PBEsol run on CaMnAsH [P4/nmm, No. 129], at 10 GPa finished: DOS near EF (about ±0.2 eV) = 0.333 states/eV per atom, spin polarisation of the electronic states near the Fermi level = -23.45 %, maximum site-projected spin moment = 1.700 μ_B, E_MAE (easy axis > 0) = 0.070 meV per atom, E_MCA/V (easy axis positive) = 0.867 MJ/m³, orbital magnetic moment of the most magnetic element = 0.027 μ_B
r2SCAN run on LaZr2Ge [Cmcm, No. 63] finished: ρ = 6.453 g cm⁻³, mean nearest-neighbor separation = 3.056 Å, unit-cell edge length a = 4.319 Å, unit-cell parameter b = 21.63 Å, lattice parameter c = 4.342 Å, average Ge-site bond length (9 nearest neighbors) = 3.135 Å
PET-OMAD-S (machine-learned potential) run on Ge3Si2C [P3m1], +3% uniaxial strain along [0001], other dimensions held finished: E_strained − E_unstrained = 10.45 meV per atom, uniaxial stress (tension positive) = 5.898 GPa
PET-OMat-S (machine-learned potential) run on Ta6PdGa [Pm-3] finished: E_form = -0.1 eV per atom
HSE06+D3(BJ) run on C3F3BrN2S3 [P21/m] finished: atomic volume = 19 Å³/atom
HSE06 run on Ga4SbAs3 [Cm, No. 8], -1.5% uniaxial strain along [001] finished: theoretical min. direct gap = 0.552 eV, E_strained − E_unstrained = 1.942 meV per atom, uniaxial stress (tension positive) = -1.706 GPa [expt.: GaAs0.75Sb0.25 (alloy, F-43m): band gap = 1.08 eV (film, 300 K, photoemission)]
rVV10 run on C2As2F12N2Te4 [P21/c], at 0.5 GPa finished: theoretical min. direct gap = 1.355 eV
PBEsol run on FeCo3Pt [P21/m, No. 11], at 12 GPa (remark: doubtful) finished: spin polarisation of the electronic states near the Fermi level = -45.03 %